Simulation summary

When the reaction MoO2Br2* → MoOBr2* + O* on Mo(110) precovered with 10.7 Si per nm² (1.12 nm² cell) is calculated with optB88-vdW//rev-vdW-DF2 (remark: the same calculation in rev-vdW-DF2 missed its lab check on clean surfaces' barriers), the transition-state energy relative to the gas-phase reactant is -1.65 eV.
We ran rev-vdW-DF2 on the reaction Ru(CH2CHCH2)2(cod)* → Ru(CH2CHCH2)(CH2CHCH)(cod)* + H* on Ru(0001) precovered with 7.5 NH per nm² (1.59 nm² cell, cod: 1,5-cyclooctadiene) (remark: this method missed its lab check on clean surfaces' barriers; the layer has a lower arrangement that the search missed; any barrier to entering the layer is left out) and found that its transition-state energy relative to the gas-phase reactant is -0.61 eV.
We ran RPBE//rev-vdW-DF2 on N$_2$H$_4$(ad) → 2 NH$_2$(ad) on Rh(211) (NH precoverage: 9.4 nm⁻²) (in-plane cell area 1.07 nm²) (remark: the barrier may be too high, as the path starts above the reactants' lowest state; the layer rearranges into a higher form than its reference, and a lower one may exist; any barrier to entering the layer is left out) and found that its transition-state energy relative to the gas-phase reactant is 1.09 eV.